Simulation summary

(10-10) KNa2 surface (P63/mmc, no. 194) | RPBE | barrier to splitting gaseous NH3 in RPBE 1.30 eV | barrier to splitting adsorbed NH3 in RPBE 1.61 eV | transition-state energy for splitting NH3 in RPBE 1.30 eV | adsorption energy of whole NH3 in RPBE -0.32 eV | energy of NH3's fragments side by side in RPBE 0.05 eV
CaLaI5 (P2/m) | r2SCAN+rVV10 | density 4.68 g/cm³ | energy above competing phases 81 meV/atom | cohesive energy 3.68 eV/atom
HfO2: polar orthorhombic HfO2 with 1 N, 1 Zr and 1 H added, and 1 Hf and 1 O removed, structure 0af1cb | PBEsol | energy from the start 0.01 eV
1.4 µm InP region doped to a level of 3 × 10¹⁶ per cm³ | DFT-PBEsol | energy above the binaries 0.0 meV per atom
ZnWS4 (I-4) | r2SCAN+rVV10 | volume 23.8 Å³ per atom
Zr2Bi (I4/mmm, no. 139) | r2SCAN+rVV10 | density 9.30 g/cm³ | energy above competing phases 43 meV/atom | cohesive energy 5.24 eV/atom | states at Fermi level 0.55 per eV per atom
dimerized surface of H3CO–Si–Si–F units strained by +1% | DFT-PBE | strain and crowding energy 0.23 eV per dimer | ionisation energy 4.93 eV
aluminum hydride (R-3c, no. 167), H_i center | the study of a defect (r2SCAN, against HSE06's band edges) | defect's formation energy in mid-gap, under the growth that favours it 0.27 eV